Computed values

According to r²SCAN+rVV10, GaMe3 adsorbed on bare GaSb(110) (coverage 0.63 per nm², intact) (remark: this method missed its lab check; at best metastable, as a reacted form is lower in r2SCAN+rVV10) has an adsorption energy, negative when adsorption is favourable of -0.88 eV.
According to rev-vdW-DF2, SiH3N(CH3)2 adsorbed on Ni/Si-terminated NiSi(111) precovered with 7.8 Ni per nm² (1.16 nm² cell) (remark: this method missed its lab check on clean surfaces; an adsorbed state may be short-lived; it may split as it lands) has a surface binding energy of the adsorbate, E_b (negative if bound) of -2.35 eV.
According to RPBE//rev-vdW-DF2, CH2NH adsorbed on the Al/Ru-terminated RuAl(110) surface (remark: the same calculation in rev-vdW-DF2 missed its lab check) has a surface binding energy of the adsorbate, E_b (negative if bound) of -1.04 eV and a ΔE_form with CH4, NH3 and H2 gases as the energy reference of 1.41 eV.
According to optB88-vdW//rev-vdW-DF2, SiH3N(CH3)2 adsorbed on Si-terminated PtSi(011) (axes b < a < c) precovered with 3.8 PF3 per nm² (1.58 nm² cell) (remark: the same calculation in rev-vdW-DF2 missed its lab check on clean surfaces; the layer rearranges into a lower form than its reference) has a surface binding energy of the adsorbate, E_b (negative if bound) of -1.49 eV and a ΔE_ads relative to the clean surface (positive = weaker adsorption) of -0.06 eV.
According to r²SCAN+rVV10//rev-vdW-DF2, CH2CHCHCH2-precovered Ru(0001) (2.0 CH2CHCHCH2 per nm²) with adsorbed HCHO (1.02 nm² cell) (remark: the same calculation in rev-vdW-DF2 missed its lab check on clean surfaces) has a surface binding energy of the adsorbate, E_b (negative if bound) of -1.71 eV and a ΔE_ads relative to the clean surface (positive = weaker adsorption) of -0.10 eV.
At the optB88-vdW//rev-vdW-DF2 level, SiCl4 adsorbed on Si-terminated TaSi2(10-12) precovered with 6.5 I per nm² (1.53 nm² cell) (remark: the same calculation in rev-vdW-DF2 missed its lab check on clean surfaces; the surface itself rearranges; an adsorbed state may be short-lived; the search may have missed a lower arrangement of the layer) shows a surface binding energy of the adsorbate, E_b (negative if bound) of -0.51 eV and a ΔE_ads relative to the clean surface (positive = weaker adsorption) of 0.02 eV.
At the rev-vdW-DF2 level, further Br atom added to Mo(321) with an existing Br coverage of 7.2 atoms nm⁻² (1.11 nm² cell) (remark: this method missed its lab check on clean surfaces) shows a surface binding energy of the adsorbate, E_b (negative if bound) of -3.34 eV and a ΔE_ads relative to the clean surface (positive = weaker adsorption) of 0.91 eV.
At the ωB97M-V//r²SCAN+rVV10 level, WCl5/monolayer WS2, freestanding (coverage 0.72 per nm², intact) (remark: not checked against measurements) shows an adsorption energy, negative when adsorption is favourable of -0.56 eV.
At the ωB97M-V//r²SCAN+rVV10 level, acetic acid adsorbed on 4H-SiC(000-1), with one H on each top C atom (coverage 1.02 per nm², intact) (remark: not checked against measurements) shows an adsorption energy, negative when adsorption is favourable of -0.32 eV.
According to r²SCAN+rVV10, WF6 adsorbed at the bare (10-10) face of β-Si3N4 (coverage 0.76 per nm², intact) (remark: not checked against measurements; the gap nearly closes, so it's sensitive to the cell and method; at best metastable, as a reacted form is lower in r2SCAN+rVV10; a bond of the surface opens) has an adsorption energy, negative when adsorption is favourable of -3.10 eV.
According to r²SCAN+rVV10, BCl3 adsorbed on bare Ag(111) (coverage 0.87 per nm², intact) (remark: this method missed its lab check) has an adsorption energy, negative when adsorption is favourable of -0.48 eV.
According to r²SCAN+rVV10//rev-vdW-DF2, NiCp(NO) adsorbed on Al-terminated NiAl(100) (remark: the same calculation in rev-vdW-DF2 missed its lab check; an adsorbate's ring lies on the surface, and has nearly left its metal) has a surface binding energy of the adsorbate, E_b (negative if bound) of -4.20 eV and a formation energy (reference states: Ni(s), CH4(g), NH3(g), H2O(g), H2(g)) of 6.19 eV.
At the HSE06-D3//r²SCAN+rVV10 level, Ta(NMe2)5 adsorbed on hydroxylated hexagonal La2O3(0001), with 10.0 OH per nm² (coverage 0.83 per nm², intact) (remark: not checked against measurements; one of several forms of this termination; the surface is metastable, as it has a lower form; a bond of the surface opens) shows an adsorption energy, negative when adsorption is favourable of -1.64 eV.
According to RPBE-D3//r²SCAN+rVV10, ZnMe2 adsorbed on bare monoclinic HfO2(-111) (coverage 0.76 per nm², intact) (remark: not checked against measurements) has an adsorption energy, negative when adsorption is favourable of -0.62 eV.
At the r²SCAN+rVV10 level, GeH4 on the fluorinated (111) surface of bixbyite Y2O3 carrying 3.1 bridging F atoms per nm² (coverage 0.52 per nm², intact) (remark: not checked against measurements) shows an adsorption energy, negative when adsorption is favourable of -0.46 eV.
According to rev-vdW-DF2//r²SCAN+rVV10, WF6/Ge(111):H, with each top-layer Ge bonded to a single H (coverage 0.80 per nm², intact) (remark: not checked against measurements; the gap nearly closes, so it's sensitive to the cell and method) has an adsorption energy, negative when adsorption is favourable of -0.24 eV.